According to r2SCAN, Ca₂Pd₂Ge in No. 43 has a resistivity times mean free path along worst axis of 137 ×10⁻¹⁶ Ω m². According to r2SCAN, Sc₂NiGe₂ in No. 127 has a resistivity times mean free path along worst axis of 31.3 ×10⁻¹⁶ Ω m².